Calculated properties

[VO(H2PO4)(H2O)4]+ in water, distorted octahedral, doublet, ligand bound by 1 phosphoryl O, protonated at phosphoryl O ×2; ligand, in any protonation state: phosphate / ωB97M-V/SMD//B3LYP-D4 with no outer waters / partial charge on V from IAO population analysis: 1.43 e / net charge on the H2PO4 ligand from IAO population analysis: -0.63 e / mean IAO fragment charge per aquo ligand: 0.17 e / IAO charge q(O) of the oxo group: -0.47 e / q_IAO(most positive H): 0.450 e / unpaired spin population on the V atom: 1.13